formula	case	theory	remark	result
amorphous oxide of In and Ga in the atomic ratio 1:5	O atom (bonded to 1 In and 2 Ga; 2.29 Å from the defect) at interstitial H (charge -1; as a hydroxyl; nearest metals Ga at 2.4 Å, Ga at 2.7 Å, In at 2.7 Å, Ga at 2.8 Å and In at 3.2 Å)	HSE06 on r²SCAN geometries	such values missed their lab check; a learned potential made the glass; it may ionize in a larger cell; metals trap two of the electrons, and in HSE06 such forms are almost never as stable as charge +1	electric quadrupole coupling constant C_Q of the O-17 nucleus 4.84 MHz
In-Ga-Zn oxide (amorphous, 2:1:3 metal atomic ratio)	O atom (bonded to 1 In and 3 Zn at 1.92 to 2.20 Å), quenched sample no. 4, free of defects	HSE06 on r²SCAN geometries	such values missed their lab check; a learned potential made the glass	electric quadrupole coupling constant C_Q of the O-17 nucleus 1.80 MHz
In-Ga-Zn oxide (amorphous, 3:1:1 metal atomic ratio)	O atom (bonded to 3 In and 1 Zn; to 3 In without the defect; 3.39 Å from the defect) at interstitial H (charge +1; as a hydroxyl; nearest metals In at 2.6 Å, Ga at 2.7 Å, In at 2.7 Å, In at 2.8 Å and In at 2.8 Å)	r2SCAN	such values missed their lab check; a learned potential made the glass	electric quadrupole coupling constant C_Q of the O-17 nucleus -2.76 MHz; η (EFG) 0.62
In-Ga-Zn oxide (amorphous, 1:3:6 metal atomic ratio)	O atom (bonded to 1 Ga and 2 Zn; 3.39 Å from the defect) at interstitial H (charge -1; as H on metal; nearest metals Zn at 1.6 Å, Zn at 1.7 Å, Zn at 2.8 Å, Zn at 2.8 Å and Ga at 2.9 Å)	HSE06 on r²SCAN geometries	such values missed their lab check; a learned potential made the glass; usually not the lowest form at this charge; includes a lasting rearrangement of the glass	electric quadrupole coupling constant C_Q of the O-17 nucleus 3.99 MHz
amorphous oxide of In and Ga in the atomic ratio 1:2	O atom (bonded to 2 In and 1 Ga; 2.65 Å from the defect) at an O vacancy holding two H (charge +2; as one H on metal and a hydroxyl; the missing O was bonded to 1 In and 2 Ga; nearest metals Ga at 1.9 Å, In at 2.2 Å, Ga at 2.5 Å, Ga at 2.8 Å and Ga at 3.6 Å)	LAK on r²SCAN geometries	such values missed their lab check; a learned potential made the glass	electric quadrupole coupling constant C_Q of the O-17 nucleus 4.34 MHz
amorphous oxide of Ga and Zn in the atomic ratio 1:5	O atom (bonded to 3 Ga; 3.98 Å from the defect) at interstitial H (charge +1; as a hydroxyl; nearest metals Zn at 2.4 Å, Ga at 2.5 Å, Zn at 2.6 Å, Ga at 2.6 Å and Zn at 2.8 Å)	LAK on r²SCAN geometries	such values missed their lab check; a learned potential made the glass	electric quadrupole coupling constant C_Q of the O-17 nucleus 4.12 MHz
amorphous oxide of In and Zn in the atomic ratio 1:2	O atom (bonded to 3 In at 2.08 to 2.16 Å), quenched sample no. 5, free of defects	r2SCAN	such values missed their lab check; a learned potential made the glass	electric quadrupole coupling constant C_Q of the O-17 nucleus 4.94 MHz; η (EFG) 0.23
amorphous oxide of In and Ga in the atomic ratio 3:1	O atom (bonded to 2 In and 1 Ga at 1.84 to 2.14 Å), quenched sample no. 6, free of defects	HSE06 on r²SCAN geometries	such values missed their lab check; a learned potential made the glass	electric quadrupole coupling constant C_Q of the O-17 nucleus 4.83 MHz
amorphous oxide of In and Zn in the atomic ratio 1:1	O atom (bonded to 2 In and 1 Zn; to 3 In and 1 Zn without the defect; 3.65 Å from the defect) at interstitial H (charge +1; as a hydroxyl; nearest metals Zn at 2.5 Å, Zn at 2.6 Å, Zn at 2.6 Å, In at 2.6 Å and In at 2.8 Å)	r2SCAN	such values missed their lab check; a learned potential made the glass	electric quadrupole coupling constant C_Q of the O-17 nucleus 5.29 MHz; η (EFG) 0.39
amorphous In-Ga-Zn oxide (In:Ga:Zn = 3:2:1)	O atom (bonded to 1 In, 1 Ga and 1 Zn; 1.77 Å from the defect) at interstitial H (charge +1; as a hydroxyl; nearest metals Ga at 2.5 Å, In at 2.7 Å, Zn at 2.8 Å, Ga at 3.1 Å and In at 3.1 Å)	HSE06 on r²SCAN geometries	such values missed their lab check; a learned potential made the glass; includes a lasting rearrangement of the glass	electric quadrupole coupling constant C_Q of the O-17 nucleus 4.00 MHz
amorphous In-Ga-Zn oxide (In:Ga:Zn = 1:2:1)	O atom (bonded to 1 In and 2 Ga; 2.98 Å from the defect) at an O vacancy (charge +2; the missing O was bonded to 2 In, 1 Ga and 1 Zn; nearest metals Ga at 2.1 Å, In at 2.3 Å, Zn at 2.6 Å, In at 3.1 Å and Zn at 3.3 Å)	LAK on r²SCAN geometries	such values missed their lab check; a learned potential made the glass	electric quadrupole coupling constant C_Q of the O-17 nucleus 5.24 MHz
amorphous In-Ga-Zn oxide (In:Ga:Zn = 1:3:2)	O atom (bonded to 2 Ga and 1 Zn; 2.93 Å from the defect) at interstitial H (charge +1; as a hydroxyl; nearest metals Ga at 2.3 Å, Zn at 2.4 Å, Zn at 2.5 Å, Zn at 2.7 Å and Ga at 2.9 Å)	LAK on r²SCAN geometries	such values missed their lab check; a learned potential made the glass; includes a lasting rearrangement of the glass	electric quadrupole coupling constant C_Q of the O-17 nucleus 4.21 MHz
In-Ga-Zn oxide (amorphous, 2:3:1 metal atomic ratio)	O atom (bonded to 1 In and 2 Ga; 3.36 Å from the defect) at an O vacancy (charge +2; the missing O was bonded to 2 In and 2 Ga; nearest metals Ga at 2.2 Å, In at 2.4 Å, In at 2.5 Å, Ga at 3.0 Å and Ga at 3.3 Å)	r2SCAN	such values missed their lab check; a learned potential made the glass	electric quadrupole coupling constant C_Q of the O-17 nucleus 5.52 MHz; η (EFG) 0.54
In-Ga-Zn oxide (amorphous, 4:1:1 metal atomic ratio)	O atom (bonded to 1 In, 1 Ga and 1 Zn; 3.75 Å from the defect) at an O vacancy (charge 0; the missing O was bonded to 2 In, 1 Ga and 1 Zn; nearest metals Zn at 1.7 Å, Ga at 1.7 Å, In at 2.4 Å, In at 2.4 Å and Ga at 3.3 Å)	HSE06 on r²SCAN geometries	such values missed their lab check; a learned potential made the glass	electric quadrupole coupling constant C_Q of the O-17 nucleus 5.22 MHz
amorphous oxide of Ga and Zn in the atomic ratio 1:1	O atom (bonded to 2 Ga and 1 Zn; to 2 Ga and 2 Zn without the defect; 2.81 Å from the defect) at an O vacancy holding one H (charge +1; as H on metal; the missing O was bonded to 1 Ga and 2 Zn; nearest metals Zn at 1.7 Å, Zn at 2.0 Å, Ga at 2.9 Å, Ga at 3.0 Å and Ga at 3.4 Å)	LAK on r²SCAN geometries	such values missed their lab check; a learned potential made the glass	electric quadrupole coupling constant C_Q of the O-17 nucleus -5.73 MHz
amorphous InGaZnO4 quenched at 3 K/ps	O atom (neighbours Zn at 2.03 Å (which has 3 O), In at 2.15 Å (6 O), In at 2.16 Å (6 O), In at 2.31 Å (6 O); 2.64 Å from the defect) at an O vacancy with one H 2.2 Å away (charge -1; as H on metal; the missing O was bonded to 2 Ga and 1 Zn; the metals nearest to the vacant site are Ga at 1.6 Å, Ga at 1.6 Å, Zn at 2.1 Å, Ga at 3.2 Å and Zn at 3.4 Å)	HSE06 on r²SCAN geometries	such values missed their lab check; a learned potential made the glass; metals trap two of the electrons, and in HSE06 such forms are almost never as stable as charge +1; the sign means little, as η is near 1	electric quadrupole coupling constant C_Q of the O-17 nucleus 2.09 MHz; η (EFG) 0.95
amorphous In-Ga-Zn oxide (In:Ga:Zn = 2:1:1)	O atom (bonded to 2 In and 2 Zn; 2.47 Å from the defect) at an O vacancy with one H 2.6 Å away (charge -1; as H on metal; the missing O was bonded to 1 In, 1 Ga and 2 Zn; the metals nearest to the vacant site are Ga at 1.6 Å, In at 1.7 Å, Zn at 2.2 Å, Zn at 2.3 Å and Zn at 3.6 Å)	r2SCAN	such values missed their lab check; a learned potential made the glass; metals trap two of the electrons, and in HSE06 such forms are almost never as stable as charge +1	electric quadrupole coupling constant C_Q of the O-17 nucleus 1.82 MHz; η (EFG) 0.08
amorphous oxide of Ga and Zn in the atomic ratio 2:1	O atom (bonded to 3 Ga; 3.27 Å from the defect) at interstitial H (charge +1; as a hydroxyl; nearest metals Ga at 2.4 Å, Zn at 2.5 Å, Zn at 2.6 Å, Ga at 2.7 Å and Ga at 3.0 Å)	r2SCAN	such values missed their lab check; a learned potential made the glass; includes a lasting rearrangement of the glass	electric quadrupole coupling constant C_Q of the O-17 nucleus 5.60 MHz; η (EFG) 0.07
amorphous oxide of In and Zn in the atomic ratio 2:1	O atom (bonded to 3 In and 1 Zn; 2.84 Å from the defect) at interstitial H (charge -1; as H on metal; nearest metals Zn at 1.6 Å, Zn at 1.8 Å, Zn at 2.9 Å, In at 2.9 Å and In at 3.1 Å)	r2SCAN	such values missed their lab check; a learned potential made the glass; usually not the lowest form at this charge	electric quadrupole coupling constant C_Q of the O-17 nucleus -3.16 MHz; η (EFG) 0.75
amorphous oxide of Ga and Zn in the atomic ratio 5:1	O atom (bonded to 3 Ga and 1 Zn at 1.94 to 2.07 Å), quenched sample no. 6, free of defects	r2SCAN	such values missed their lab check; a learned potential made the glass	electric quadrupole coupling constant C_Q of the O-17 nucleus -3.21 MHz; η (EFG) 0.71
amorphous oxide of In and Zn in the atomic ratio 5:1	O atom (bonded to 4 In at 2.06 to 2.32 Å), quenched sample no. 4, free of defects	r2SCAN	such values missed their lab check; a learned potential made the glass	electric quadrupole coupling constant C_Q of the O-17 nucleus -1.97 MHz; η (EFG) 0.56
In-Ga-Zn oxide (amorphous, 5:1:6 metal atomic ratio)	O atom (bonded to 1 In and 3 Zn at 1.95 to 2.09 Å), quenched sample no. 7, free of defects	HSE06 on r²SCAN geometries	such values missed their lab check; a learned potential made the glass	electric quadrupole coupling constant C_Q of the O-17 nucleus 1.86 MHz
amorphous oxide of In and Zn in the atomic ratio 1:3	O atom (bonded to 4 Zn; 3.46 Å from the defect) at interstitial H (charge -1; as H on metal; nearest metals Zn at 1.6 Å, In at 1.9 Å, Zn at 2.4 Å, Zn at 3.1 Å and Zn at 3.4 Å)	LAK on r²SCAN geometries	such values missed their lab check; a learned potential made the glass; usually not the lowest form at this charge	electric quadrupole coupling constant C_Q of the O-17 nucleus 1.41 MHz
amorphous In-Ga oxide (In:Ga = 1:1)	O atom (bonded to 2 In and 1 Ga at 1.80 to 2.18 Å), defect-free, quenched sample 5	r2SCAN	such values missed their lab check; a learned potential made the glass	electric quadrupole coupling constant C_Q of the O-17 nucleus 4.50 MHz; η (EFG) 0.75
amorphous In-Ga-Zn oxide (In:Ga:Zn = 2:1:2)	O atom (bonded to 3 In and 1 Zn; 2.23 Å from the defect) at an O vacancy holding two H (charge +2; as one H on metal and a hydroxyl; the missing O was bonded to 2 In and 1 Zn; nearest metals In at 1.8 Å, Zn at 2.5 Å, Zn at 2.7 Å, In at 2.8 Å and Zn at 3.2 Å)	r2SCAN	such values missed their lab check; a learned potential made the glass; the structure isn't a minimum in HSE06; includes a lasting rearrangement of the glass	electric quadrupole coupling constant C_Q of the O-17 nucleus 2.40 MHz; η (EFG) 0.28
amorphous Ga2O3	O atom (bonded to 3 Ga; 3.08 Å from the defect) at an O vacancy (charge +2; the missing O was bonded to 3 Ga; nearest metals Ga at 1.7 Å, Ga at 2.0 Å, Ga at 2.8 Å, Ga at 3.3 Å and Ga at 3.3 Å)	LAK on r²SCAN geometries	such values missed their lab check; a learned potential made the glass; includes a lasting rearrangement of the glass	electric quadrupole coupling constant C_Q of the O-17 nucleus 5.96 MHz
In-Ga-Zn oxide (amorphous, 10:1:1 metal atomic ratio)	O atom (bonded to 3 In at 2.09 to 2.24 Å), quenched sample no. 5, free of defects	HSE06 on r²SCAN geometries	such values missed their lab check; a learned potential made the glass	electric quadrupole coupling constant C_Q of the O-17 nucleus 3.40 MHz
In-Ga-Zn oxide (amorphous, 1:4:1 metal atomic ratio)	O atom (bonded to 3 Ga; 2.70 Å from the defect) at an O vacancy (charge +2; the missing O was bonded to 3 Ga; nearest metals Ga at 1.6 Å, Ga at 2.3 Å, Ga at 3.0 Å, Ga at 3.2 Å and Ga at 3.3 Å)	HSE06 on r²SCAN geometries	such values missed their lab check; a learned potential made the glass; includes a lasting rearrangement of the glass	electric quadrupole coupling constant C_Q of the O-17 nucleus 5.67 MHz
amorphous In2O3	O atom (bonded to 4 In at 2.14 to 2.29 Å) (the higher in coupling of 2 such), defect-free, quenched sample 5	r2SCAN	such values missed their lab check; a learned potential made the glass	electric quadrupole coupling constant C_Q of the O-17 nucleus 2.09 MHz; η (EFG) 0.48